Q: What does RPBE//rev-vdW-DF2 give for the reaction Ta(CH3)3Cl2* → Ta(CH3)2Cl2* + CH3* on Al-terminated Al3Ta(110) precovered with 7.2 CH3 per nm² (1.4 nm² cell) (remark: the layer has a lower arrangement that the search missed; the barrier may be too high, as the path starts above the reactants' lowest state; the layer rearranges into a higher form than its reference, and a lower one may exist; a lower path may have been missed; only an estimate, as no saddle converged; DFT didn't follow the whole path; the reactant is unbound in this method, so this means little)?
A: The activation barrier from the adsorbed reactant is 1.77 eV.

Q: What does r2SCAN with semicore states give for an O atom (bonded to 1 Ga and 3 Zn at 1.89 to 2.13 Å) in non-crystalline In–Ga–Zn oxide with [In]:[Ga]:[Zn] = 1:3:2 (quenched sample no. 6, free of defects) (remark: such values missed their lab check; a learned potential made the glass; the sign means little, as η is near 1)?
A: The quadrupole coupling C_Q of ¹⁷O is -2.71 MHz.

Q: What does HSE06 give for the (C_{N}–Hf_{Al}) defect complex in wurtzite AlN (charge -1, spin 1/2, about Cs symmetry, nucleus: Hf with 1 C at 2.05 Å and 3 N at 2.06 to 2.14 Å, part of the defect and with the most spin) (remark: hardly checked against measurements for such a metal; the orbital term is left out, and may be large; the isotropic part lacks core polarization)?
A: The principal ¹⁷⁷Hf hyperfine value (smallest in size) is 63.5 MHz, the principal ¹⁷⁷Hf hyperfine value (middle in size) is 67.6 MHz and the principal ¹⁷⁷Hf hyperfine value (largest in size) is 136 MHz.

Q: What does HSE06 (partly with r2SCAN force constants) + T-matrix and Boltzmann transport give for As on In's site in zinc-blende InP in F-43m (charge +1, 1 unpaired electron, no free-carrier scattering, 1e20 defects/cm³) (remark: the same calculation in r2SCAN missed its lab check on dopants that give free carriers; the defect's scattering is probably a little low; leaves out scattering by the defect's spin or reorientation; from a small supercell, whose images affect the defect strongly)?
A: The lattice thermal conductivity at 300 K (with only the defect's force-constant change) is 22.3 W/(m K).

Task: estimate the HSE06 result for the (S_{O}–V_{Hf}) defect complex in baddeleyite-type HfO₂ (charge -1, spin 1/2, on the O site with 3 Hf at a mean 2.08 Å, about C1 symmetry, nucleus: Hf with 6 O at 1.96 to 2.24 Å and 1 S at 2.77 Å, 2.77 Å from the atom with the most spin) (remark: this charge is never the stable one; the isotropic part lacks core polarization).
Answer: isotropic ¹⁷⁷Hf hyperfine coupling a 4.03 MHz and axial ¹⁷⁷Hf hyperfine coupling b (A∥ = a + 2b) 0.54 MHz

Q: What does transition-state theory with Eckart tunneling on ωB97M-V//ωB97X-D3(BJ) give for the protonolysis reaction PtCl₂(CO)₂(g) + CH₃CH₂OH(g) → Pt(CH₃CH₂O)Cl(CO)₂(g) + HCl(g) (remark: this method missed its lab check on rates)?
A: The log10 of the reaction probability per collision (100 °C, high-pressure limit) is -17.3, the log10 of the reaction probability per collision (200 °C, high-pressure limit) is -14.9, the log10 of the reaction probability per collision (300 °C, high-pressure limit) is -13.3 and the log10 of the reaction probability per collision (400 °C, high-pressure limit) is -12.2.

Task: estimate the r2SCAN on HSE06 geometries result for the (F_{O}–Si_{Zr}) defect complex in monoclinic ZrO₂ in P2₁/c, #14 (charge 0, spin 1/2, on the O site with 4 Zr at a mean 2.21 Å, about C1 symmetry, nucleus: O with 1 Si at 1.68 Å and 2 Zr at 2.15 Å, 1.68 Å from the atom with the most spin) (remark: this charge is never the stable one).
Answer: quadrupole coupling eQVzz/h of ¹⁷O 2.13 MHz and net spin on the atom (in its Voronoi cell) 0.044 electrons

Task: estimate the harmonic transition-state theory on optB88-vdW//rev-vdW-DF2 result for the H-transfer step from adsorbed BHCl to the Rh(100) surface, BHCl* → BCl* + H* (remark: the same calculation in rev-vdW-DF2 missed its lab check on barriers; the saddle is mainly another motion than the bond's breaking).
Answer: log10 of the forward rate constant in s⁻¹ (200 °C) 11.4, log10 of the forward rate constant in s⁻¹ (300 °C) 11.7, log10 of the forward rate constant in s⁻¹ (400 °C) 11.9 and log10 of the backward rate constant in s⁻¹ (300 °C, per site at unit coverages) 3.3